DFT results

Within r²SCAN+rVV10, the (010) surface of antipolar orthorhombic (Pbca) HfO2 (long axis a, with water at a chemical potential of -1.5 eV from a free molecule's energy at 0 K, lowest termination found) (remark: not checked against measurements) is found to have a water coverage of 4.0 H2O per nm².

Within r²SCAN+rVV10, the reaction OH* + HCOOH → O2CH* + H2O on amorphous SiO2 with 4.1 OH per 100 Å² of surface (1.45 nm² periodic slab model) (remark: this method missed its lab check on barriers; a higher saddle may lie on the way; an unconfirmed saddle; one patch of a glass that a learned potential made; other bonds change too; the slab has a lower form) is found to have an activation barrier (from the adsorbed state) of 0.93 eV and a transition-state energy (relative to the separated reactants) of 0.02 eV.

An O atom (bonded to 2 In and 2 Ga at 1.88 to 2.39 Å) in amorphous 2:2:1 indium-gallium-zinc oxide (non-defective cell, melt-quench realization 3) was studied in r²SCAN with semicore states (remark: such values missed their lab check; a learned potential made the glass), where its quadrupole coupling C_Q of ¹⁷O equals 2.60 MHz.

Within transition-state theory on rev-vdW-DF2//r²SCAN+rVV10, the reaction [C8H10N]* + HfCp(NMe2)3 → NMe2* + [C8H10N]Hf(C5H5)(NMe2)2* (HfCp(NMe2)3 = (cyclopentadienyl)tris(dimethylamido)hafnium) at a full inhibitor layer of N,N-dimethylaniline (bound by PhNMe2 → C8H10N* + ½ H2; 1.9 per nm²) on clean (0001) facet of Ru (1.57 nm² slab cell, gas phase at 10 Pa) (remark: not checked against measurements; from a constrained structure, not a true saddle; the final products' energy is unknown; with estimated vibrations) is found to have a log10 of the net rate per site in s⁻¹, ignoring competing reactions (150 °C) of -59.6, a log10 of the net rate per site in s⁻¹, ignoring competing reactions (250 °C) of -49.6 and a log10 of the net rate per site in s⁻¹, ignoring competing reactions (350 °C) of -42.7.

Interstitial boron (B_i) in nickel monoaluminide (NiAl) (Pm-3m, cubic) was studied in LAK + defect scattering theory (remark: not checked against measurements), where its residual resistivity in the dilute limit equals 6.94 μΩ cm per at.%.

silicon dangling bond with two Si neighbors and one O neighbor, near the interface between Si(001) and HfSiO4 (0.6 Å into the Si from interface 2, the lower (001) face of Si against HfSiO4, total charge 0, reaction: Si• + H2O → Si-OH + H) was studied in LC-ωPBE + transition-state theory with a kT/h prefactor (remark: one path at one site in one model; the bonds that change differ from those named; the released atom ends up bonded, not free; the products have a lower arrangement; not checked against measurements), where its log10 of the zero-point-corrected reverse rate per second (at 125 °C) equals 2.5 and its log10 of the zero-point-corrected reverse rate per second (at 400 °C) equals 7.0.

Within r²SCAN+rVV10//rev-vdW-DF2, cyclo-CCHCH2CHCHCHCHCH_ads at the Cu(111) surface (remark: the same calculation in rev-vdW-DF2 missed its lab check) is found to have a formation energy (against CH4(g) and H2(g)) of 10.38 eV.

Within optB88-vdW//rev-vdW-DF2, the dissociation step *CH3C(C)C → *CH3CC + *C on the (111) facet of Ir (remark: the same calculation in rev-vdW-DF2 missed its lab check) is found to have an activation barrier from the adsorbed reactant of 1.10 eV.